Calculated properties

We ran rev-vdW-DF2 on NaHO (P4/nmm, #129) and found that its strong-absorption onset (α = 10 μm⁻¹) is 4.495 eV, its spectral reflectance at 589 nm is 5.135 %, its real part of the complex refractive index at 589 nm is 1.586, its k at 589 nm is 0.000, its real part of the complex refractive index at 193 nm is 1.617 and its k at 193 nm is 0.306. In experiments on NaHO (orthorhombic, Cmcm), the refractive index is 1.457 (at 589 nm, least principal value).

We ran LDA on KNaLiAu3P2 (R3m, #160) and found that its strong-absorption onset (α = 10 μm⁻¹) is 0.896 eV, its real part of the complex refractive index at 589 nm is 3.022, its real part of the complex refractive index at 193 nm is 1.179 and its k at 193 nm is 1.397.

We ran r2SCAN+rVV10 on Pb2HgO2Cl2 (C2/m, #12) (+2.4% biaxial strain in (010), no Poisson relaxation) and found that its strong-absorption onset (α = 10 μm⁻¹) is 3.512 eV, its spectral reflectance at 589 nm is 16.36 %, its real part of the complex refractive index at 589 nm is 2.358, its k at 589 nm is 0.000, its real part of the complex refractive index at 193 nm is 2.148 and its k at 193 nm is 1.219.

When HfZrSi2C4 (P3m1, #156) (under biaxial strain of +3% in the (0001) plane) is calculated with r²SCAN, the strong-absorption onset (α = 10 μm⁻¹) is 1.432 eV, the spectral reflectance at 589 nm is 27.90 %, the real part of the complex refractive index at 589 nm is 2.912, the k at 589 nm is 0.923, the real part of the complex refractive index at 193 nm is 2.318 and the k at 193 nm is 2.398.